## ordered Mg0.5Zn0.5Se in I-42d, (110) face, terminated by MgZnSe2 over MgZnSe2, from the bulk band edges
r²SCAN+rVV10 results
ionisation energy: 6.3 eV

## BaNb2O6 (barium metaniobate) in C2221, (001) face, terminated by half a plane of Ba2O2 over 3 O, from the bulk band edges
r²SCAN results
ionisation energy: 5.8 eV

## WSe2 in P63mc, (0001) surface, ending in Se over W, Se and Se, from the bulk band edges
r²SCAN+rVV10 results
ionisation energy: 5.1 eV
experimental value: WSe2 (P63/mmc): ionisation energy = 5.3 eV ((0001) face, photoemission)

## LaOBr (lanthanum oxybromide) in P4/nmm, (001) face, terminated by Br over La, from the bulk band edges
r²SCAN results
ionisation energy: 7.3 eV